First-principles data

amorphous InGaZnO4, O atom (bonded to 1 In, 1 Ga and 2 Zn; 2.60 Å from the defect) at interstitial H (charge -1; as H on metal; nearest metals Ga at 1.6 Å, In at 2.5 Å, In at 2.8 Å, In at 3.1 Å and Ga at 3.2 Å) by DFT (r2SCAN) (remark: such values missed their lab check; a learned potential made the glass; usually not the lowest form at this charge; the sign means little, as η is near 1) => quadrupole coupling C_Q of ¹⁷O -1.94 MHz, field-gradient asymmetry η 0.96